The step along [010] on the (100) surface of Ir (space group Fm-3m) (unreconstructed, one layer high) was studied in LDA on rescaled PBEsol geometries (remark: not checked against measurements; not resolved from the numerical error), where its step-step interaction coefficient A (energy per unit length A/w², terrace width w) equals 309 meV Å.

Within LDA, Pca2_1 HfO<sub>2</sub>:(Al,Si) with 6.25% Al and 3.12% Si on the cation sublattice and 1.56% charge-compensating V_O on the O sublattice (stress-free, one quasi-random Hf29Al2SiO63 cell, single domain, axis 1 the long one and 3 along the polarization as counted from fluorite) (remark: not checked against measurements) is found to have a thin-film piezoelectric coefficient d33,f along c, substrate-clamped of -3.93 pm/V.

The reaction O-H* + Hf(NMe2)4 → O-Hf(NMe2)3* + HNMe2 (Hf(NMe2)4 = tetrakis(dimethylamido)hafnium) on hydroxylated monoclinic ZrO2(-111), with 4.5 bridging OH per nm² (1.33 nm² cell, gas at 10 Pa) was studied in transition-state theory on rev-vdW-DF2//r²SCAN+rVV10 (remark: this method missed its lab check on sticking probabilities; includes a rearrangement of the surface), where its Arrhenius activation energy referenced to the adsorbed state at 250 °C equals 0.40 eV and its decadic logarithm of the rate coefficient in s⁻¹ for reaction out of the adsorbed state at 250 °C equals 9.4.

substitutional Cu at the Si site 5.0 Å below the Ni/Si-terminated NiSi(010) surface (axes b < a < c) was studied in r²SCAN+rVV10 on rescaled rev-vdW-DF2 geometries (remark: the same calculation in rev-vdW-DF2 missed its lab check on pure metals), where its substitution energy of Cu for Si relative to bulk Cu and bulk Si equals 1.31 eV.

Within PBE0-D3(BJ) on r²SCAN+rVV10 geometries, the reaction Si-O + H2O → Si-OH + H-O of one molecule with one Si-O bond in Si<sub>2</sub>N<sub>2</sub>O with an amorphous structure (at one 1.61 Å bond picked as typical, with the attacked Si bonded to 3 O and 1 N, and the leaving O to 2 Si at an angle of 122° to the bond) (remark: a learned potential made the glass) is found to have a calculated band gap at Γ of the host cell before the molecule is added of 5.91 eV and a calculated zone-centre energy gap of the cell before the neighbouring molecule reacts of 6.00 eV.

Within r²SCAN+rVV10, a freestanding (001)-oriented HfO<sub>2</sub> thin film 4 cation layers thick, cut from the ferroelectric orthorhombic Pca2_1 phase (polar axis c, with 2 × (O replaced by 2 F) on each face per 26 Å² cell, faces named by its polarization as cut) (remark: not checked against measurements; the film left that phase as it relaxed, and what it became depends on the search; the k-mesh can miss a band edge) is found to have an ionization potential of the positively poled surface of 7.78 eV, an ionisation potential at the negatively polarised face of 7.77 eV, an electron affinity E<sub>vac</sub> − E<sub>C</sub> on the side with positive bound polarization charge of 2.85 eV, an electron affinity of the negative polar surface of 2.84 eV and a calculated VBM–CBM gap (counting any surface states) of 4.9 eV.

Within optB88-vdW//rev-vdW-DF2, Ru(0001) with adsorbed CH<sub>3</sub>NH<sub>2</sub> (remark: the same calculation in rev-vdW-DF2 missed its lab check on binding energies) is found to have a harmonic Gibbs free energy of adsorption at 10 Pa and 200 °C of -0.13 eV, a harmonic Gibbs free energy of adsorption at 10 Pa and 300 °C of 0.12 eV and a harmonic Gibbs free energy of adsorption at 10 Pa and 400 °C of 0.36 eV.

Within r²SCAN on r²SCAN+rVV10 geometries, a surface Ru atom (bonded to 6 Al and 4 Ru, and to C and O of the adsorbate; 0.2 Å above the adsorbate-free surface's top heavy atom) beside intact adsorbed CO2 on bare RuAl(110) surface (coverage 1.00 per nm²) is found to have a Bader effective charge of ruthenium in the ground state of -1.33 e and a q<sub>Bader</sub>(Ru) with the core hole (hole charge included) of -1.25 e.

Hf<sub>0.5</sub>Zr<sub>0.5</sub>O<sub>2</sub>:Al (6.25 cat%) in the monoclinic P21/c phase with compensating V_O on 1.56% of sites (clamped to the polar phase's (001) plane at -3% biaxial strain, in its own lowest orientation, one quasi-random Hf15Zr15Al2O63 cell) was studied in HSE06 on r²SCAN+rVV10 geometries (remark: not checked against measurements), where its energy difference from the polar Pca2_1 film, E − E<sub>film</sub>(Pca2_1) equals -51.2 meV per formula unit.

Within r²SCAN+rVV10//rev-vdW-DF2, HCl* → Cl* + H* dissociation on Si-terminated RhSi(011) (MnP type, axes b < a < c) (remark: not checked against measurements) is found to have a reaction energy for separately adsorbed reactants and products of -1.46 eV.

A Zn atom (neighbours O at 1.91, 1.99 and 2.06 Å; nearest metal Zn at 2.87 Å; 1.91 Å from the defect) at an O vacancy (charge +1; the missing O was bonded to 4 Zn; nearest metals Zn at 1.9 Å, Zn at 1.9 Å, Zn at 2.1 Å, Zn at 2.8 Å and Ga at 3.3 Å) in amorphous gallium zinc oxide with an atomic Ga:Zn ratio of 1:1 was studied in r2SCAN (remark: a learned potential made the glass; this form is never the stable one in HSE06), where its s-channel spin population in the atom's projector augmented-wave sphere equals 0.042 electrons, its p-projected spin density integrated over the atomic PAW sphere equals 0.032 electrons and its local d spin magnetization in the PAW sphere equals 0.012 electrons.

Within r²SCAN+rVV10 on rev-vdW-DF2 geometries, an ordered monolayer of the silanetriol C12H25F3O3Si (O-H* + R-Si(OH)3 → O-Si(OH)2R* + H2O, R = 12,12,12-trifluorododecyl) on silanol-terminated alpha-quartz SiO<sub>2</sub>(0001) (9.7 OH nm⁻², all geminal) (3.25 molecules per nm², 2 per cell) (remark: not checked against measurements; the silanes aren't cross-linked) is found to have a monolayer formation energy per molecule from the uncoated substrate and the vapor (negative values favorable) of -1.49 eV.

One Xe atom in a-C:H network whose H atomic fraction is 36% (represented by C<sub>96</sub>H<sub>54</sub>) (at one cell's lowest site, centred 2.33 Å from the nearest atom of the undisturbed glass, closest contact Xe to H 2.45 Å) was studied in r²SCAN on r²SCAN+rVV10 geometries (remark: not checked against measurements; the glass is a bond-switching model), where its E(host + dissolved gas) − E(host) − E(free gas) equals 1.62 eV.

Within ωB97M-V/SMD//B3LYP-D4, the aqueous-phase reaction of HF<sub>2</sub>⁻ with Si(OH)F<sub>2</sub>-SiH<sub>3</sub> (Si cluster model) that breaks the Si-Si bond (3 further explicit waters, etchant at 1 mol/L, associative path) (remark: this method missed its lab check) is found to have a free-energy change for forming the third intermediate (cleaved bond, new group at the reaction centre) from the separated reactants at 25 °C of 29.4 kJ/mol, a Gibbs energy of the fourth intermediate relative to the separated reactants (with the bond broken and a new group on the center, 25 °C) of 29.4 kJ/mol and a ΔG of the product complex vs. separated reactants (25 °C) of -134.3 kJ/mol.

Within r²SCAN+rVV10//rev-vdW-DF2, cleavage of bromine from surface-bound AlH<sub>2</sub>Br, with AlH<sub>2</sub> and Br both staying adsorbed, on Al<sub>3</sub>Ti(110) terminated by aluminum (remark: this method puts whole depositions too far uphill) is found to have a reaction energy for separately adsorbed reactants and products of 0.30 eV.

Within r2SCAN, a Zn atom (bonded to 4 O; 3.15 Å from the defect) at an O vacancy holding one H (charge +1; as H on metal; the missing O was bonded to 1 Ga and 2 Zn; nearest metals Ga at 1.7 Å, Zn at 2.0 Å, Ga at 3.0 Å, Zn at 3.1 Å and Ga at 3.7 Å) in reduced-density amorphous InGaZnO<sub>4</sub> (ρ = 5.53 g cm⁻³) (remark: not checked against measurements; a learned potential made the glass; without the cell's charged background, about 0.2 eV higher per unit of positive charge; with the core hole its sign may differ) is found to have an initial-state Zn 1s binding energy relative to the average for zinc in the defect-free film of 0.26 eV and an initial-state chemical shift of the Zn 1s XPS binding energy from the same atom's defect-free value of 0.53 eV.

An ordered monolayer of the phosphonic acid C12H27O3P (R-PO(OH)2 → RPO3H* + ½ H2, R = dodecyl) on pristine (100) facet of Cu (3.94 molecules per nm², 1 per cell) was studied in optB88-vdW on rev-vdW-DF2 geometries (remark: not checked against measurements; noisy by about 0.05 eV), where its work function of the unfunctionalized surface equals 4.87 eV.

the gas-phase ion-pair dissociation e⁻ + SiCl<sub>3</sub>(O<sub>2</sub>CH) → SiCl<sub>2</sub>(O<sub>2</sub>CH)⁺ + Cl⁻ + e⁻ was studied in B2GP-PLYP-D3(BJ)//ωB97X-D3(BJ) (remark: not checked against measurements), where its thermodynamic threshold energy at 0 K equals 7.91 eV.

Within vdW-DF2, NH<sub>3</sub> on clean Ni(111) (coverage 1.20 per nm², intact) (remark: the same calculation in r2SCAN+rVV10 missed its lab check) is found to have a binding energy to the surface (negative if bound) of -0.73 eV.

Within rev-vdW-DF2, SiClF<sub>3</sub> on δ-Ni<sub>2</sub>Si(100), Ni-terminated, in the b < a < c axis setting is found to have a smallest bond length between Cl of the adsorbate and Ni of the surface of 2.39 angstrom, a longest F-Si bond length in the adsorbate of 1.58 angstrom and a Si–Cl bond distance in the adsorbate of 2.04 angstrom.

Within r2SCAN, ordered N-for-C substitution (1 per 16 C sites) in C (space group Fd-3m) (neutral C15N cell of symmetry R3m, in shear on (111) along [11-2], other stresses relaxed) (remark: the cell distorts with no load, and only one orientation of that was followed) is found to have a true (Cauchy) shear stress when sheared by 9.6% of 33.6 GPa.

C replacing O near the amorphous SiO<sub>2</sub>/amorphous InGaZnO<sub>4</sub> interface (structural model 2) (4.0 Å into the amorphous InGaZnO4 from interface 1) was studied in r2SCAN (remark: one site in one model; a metastable level in HSE06; the glass itself may hold the carrier; includes a wider rearrangement of the stack; an unsure charge correction; the same calculation in HSE06 missed its lab check), where its Fermi level above the amorphous InGaZnO<sub>4</sub> VBM at which charge states +3 and +2 have equal formation energy equals 0.93 eV.

Within r2SCAN, interstitial oxygen in an amorphous HfO<sub>2</sub> stack between Ti<sub>3</sub>AlC(001) electrodes (9.1 Å from the electrode's outer plane at interface 1, in the amorphous HfO2, 7.2×10¹³ per cm²) (remark: one site in one model; includes a wider rearrangement of the stack; a lone defect's would differ; far spins add noise; only one void was searched; not checked against measurements) is found to have an E<sub>form</sub> (E<sub>F</sub> = electrode Fermi level, μ referenced to molecular O<sub>2</sub>) of -4.82 eV.

A cobalt substitutional on gallium in wurtzite GaN (in its lowest form at each charge) was studied in DD-r²SCAN (remark: not checked against measurements), where its V<sub>rel</sub> (q = +1, E<sub>F</sub> = VBM) equals 0.0 Å^3, its relaxation volume ΔV<sub>rel</sub> of the +1 charge state, Fermi energy at the conduction band edge equals 6.0 Å^3, its slope of defect formation energy vs. (001) biaxial tensile strain, charge state +1, Fermi level at VBM equals -29 meV/% and its dE_f/dε (uniaxial stress ∥ [100], tensile ε > 0, q = +1, E<sub>F</sub> = E<sub>VBM</sub>) equals -10 meV/%.